crystal  case  functional  remark  Bader charge on the kicked Si atom before the kick [e]  average QTAIM charge of the Si atoms directly bonded to it before the impulse [e]
HF-modified Si(100) (1.7 HF nm⁻² added to the bare p(2×2) buckled-dimer surface)  recoil ejection of SiF from the surface, outward momentum normal to the surface imparted to the entire SiF moiety, attached via 3 Si–Si bonds with its Si lying 1.50 Å beneath the topmost atom, 1.18 nm² simulation cell, 0 K  DFT (r2SCAN)  Bader's method divides the host's own bonds unreliably  0.82  0.18